Simulation summary

When Lu3InN2 (No. 194) is calculated with PET-OMat-S (machine-learned potential), the lowest optical phonon at the zone centre (negative if imaginary) is 30.10 cm⁻¹. When WTiSe4 (No. 65) is calculated with GFN1-xTB (tight binding), the lowest optical phonon at the zone centre (negative if imaginary) is -71.51 cm⁻¹. We ran PET-OMat-S (machine-learned potential) on Au4Zn5 (No. 139) and found that its lowest optical phonon at the zone centre (negative if imaginary) is -40.96 cm⁻¹. We ran MACE-MPA-0 (machine-learned potential) on Gd4BiSbS4 (P4/mmm) and found that its lowest optical phonon at the zone centre (negative if imaginary) is -38.61 cm⁻¹. We ran HSE06 on Mo3Ir2Ni (No. 187) and found that its lowest optical phonon at the zone centre (negative if imaginary) is 63.36 cm⁻¹. When Pd2Si (No. 225) is calculated with optB86b-vdW, the lowest optical phonon at the zone centre (negative if imaginary) is 186.4 cm⁻¹. When La2NiAuGe4 (No. 38) is calculated with SevenNet-0 (machine-learned potential), the lowest optical phonon at the zone centre (negative if imaginary) is 42.82 cm⁻¹. We ran PBEsol on BaSi2 (No. 212) and found that its lowest optical phonon at the zone centre (negative if imaginary) is 56.11 cm⁻¹. We ran PBEsol on Mg2Pd (Fm-3m) and found that its lowest optical phonon at the zone centre (negative if imaginary) is 195.9 cm⁻¹. When La4BiSbSe2 (P2/m) is calculated with SevenNet-l3i5 (machine-learned potential), the lowest optical phonon at the zone centre (negative if imaginary) is 46.71 cm⁻¹. When Li3WO3H3 (No. 146) is calculated with PBEsol, the lowest optical phonon at the zone centre (negative if imaginary) is 171.9 cm⁻¹, the mean electronic relative permittivity is 3.760, the long-wavelength refractive index (mean over directions) is 1.939 and the birefringence (extraordinary less ordinary index) is -0.096. When ZrIrCuIn (No. 216) is calculated with PBEsol, the lowest optical phonon at the zone centre (negative if imaginary) is 91.57 cm⁻¹. We ran SevenNet-l3i5 (machine-learned potential) on Cd2HgZn2Se5 (No. 160) and found that its lowest optical phonon at the zone centre (negative if imaginary) is 21.70 cm⁻¹. We ran LDA on ScMnSi (P4/nmm) and found that its lowest optical phonon at the zone centre (negative if imaginary) is 146.1 cm⁻¹. We ran optB88-vdW on TaNbC2 (No. 187) (at 10 GPa) and found that its lowest optical phonon at the zone centre (negative if imaginary) is 161.6 cm⁻¹. We ran PET-OMat-S (machine-learned potential) on Ge5MoRh4 (No. 123) and found that its lowest optical phonon at the zone centre (negative if imaginary) is 24.27 cm⁻¹. We ran PET-MAD-S 1.6 (machine-learned potential) on Sn6S2PoTe3 (No. 12) and found that its lowest optical phonon at the zone centre (negative if imaginary) is -60.82 cm⁻¹. We ran PET-OMat-S (machine-learned potential) on Ni2AgSn4 (No. 166) and found that its lowest optical phonon at the zone centre (negative if imaginary) is 60.09 cm⁻¹. When WRh3 (No. 221) is calculated with PET-MAD-S 1.6 (machine-learned potential), the lowest optical phonon at the zone centre (negative if imaginary) is 109.0 cm⁻¹. When Mg2Sn2P3As (No. 5) is calculated with PET-MAD-S 1.6 (machine-learned potential), the lowest optical phonon at the zone centre (negative if imaginary) is 81.56 cm⁻¹. When CaMgCd2Al2 (P-3m1) is calculated with SevenNet-0 (machine-learned potential), the lowest optical phonon at the zone centre (negative if imaginary) is 61.23 cm⁻¹. When Y2PtZn (No. 123) is calculated with SevenNet-l3i5 (machine-learned potential), the lowest optical phonon at the zone centre (negative if imaginary) is 67.88 cm⁻¹. When Ir4Ag3 (No. 139) is calculated with SevenNet-l3i5 (machine-learned potential), the lowest optical phonon at the zone centre (negative if imaginary) is 29.59 cm⁻¹. When MgIrNiGa (No. 216) is calculated with PBEsol, the lowest optical phonon at the zone centre (negative if imaginary) is 152.9 cm⁻¹. We ran HSE03 on LaCoAl6 (No. 123) and found that its lowest optical phonon at the zone centre (negative if imaginary) is 87.80 cm⁻¹. When LiIn3P2Te2 (P-4m2) is calculated with LDA, the lowest optical phonon at the zone centre (negative if imaginary) is 31.10 cm⁻¹. We ran r2SCAN on Ag2AuSn4 (No. 12) and found that its lowest optical phonon at the zone centre (negative if imaginary) is 31.79 cm⁻¹. When Sr6Ga2O (No. 225) is calculated with PBEsol, the lowest optical phonon at the zone centre (negative if imaginary) is -56.39 cm⁻¹. When C28H14Cl2N4 (P-1) (+0.75% biaxial strain in the (001) plane) is calculated with r²SCAN+D3(BJ), the lowest optical phonon at the zone centre (negative if imaginary) is 47.31 cm⁻¹. We ran r2SCAN on InBi (P4/nmm) (+4.5% biaxial strain in the (100) plane) and found that its lowest optical phonon at the zone centre (negative if imaginary) is 33.46 cm⁻¹. We ran PET-OMat-S (machine-learned potential) on PtNi2Cu3 (No. 38) and found that its lowest optical phonon at the zone centre (negative if imaginary) is 86.35 cm⁻¹. When Sc2AgGa2 (No. 127) is calculated with SevenNet-l3i5 (machine-learned potential), the lowest optical phonon at the zone centre (negative if imaginary) is 51.03 cm⁻¹.